crystal; case; functional; remark; ¹⁷O NMR quadrupolar coupling parameter C_Q [MHz]
amorphous InGaZnO4; "O atom (bonded to 2 In, 1 Ga and 1 Zn; 3.27 Å from the defect) at an O vacancy (charge 0; the missing O was bonded to 1 Ga and 3 Zn; nearest metals Zn at 1.7 Å, Zn at 1.8 Å, Ga at 1.8 Å, Zn at 2.6 Å and In at 3.4 Å)"; HSE06 on r2SCAN geometries; "such values missed their lab check; a learned potential made the glass"; 2.20